Computed values

1. La2Pd3PtSn2 [P3m1]: r²SCAN DOS at the Fermi level (SOC included) 0.60 per eV per atom
2. La$_5$Fe$_2$Bi [Fmmm, #69]: r²SCAN DOS at the Fermi level (SOC included) 0.62 per eV per atom
3. Sc$_3$Au$_2$Ga$_3$ [P-62m, #189]: r²SCAN DOS at the Fermi level (SOC included) 0.50 per eV per atom
4. Sc$_5$MgPt$_6$ [Immm, #71]: r²SCAN DOS at the Fermi level (SOC included) 0.46 per eV per atom, cohesive energy E$_c$ including the spin-orbit interaction 5.61 eV per atom
5. PtZn4 [I4/m]: r²SCAN DOS at the Fermi level (SOC included) 0.22 per eV per atom, cohesive energy E$_c$ including the spin-orbit interaction 2.54 eV per atom
6. HfCoAs$_2$ [P4/nmm, #129]: r²SCAN DOS at the Fermi level (SOC included) 0.31 per eV per atom
7. Li3Ir2Ga3 [R3m]: r²SCAN DOS at the Fermi level (SOC included) 0.30 per eV per atom
8. ScHf$_3$Sn$_2$C$_2$ [P3m1, #156]: r²SCAN DOS at the Fermi level (SOC included) 0.33 per eV per atom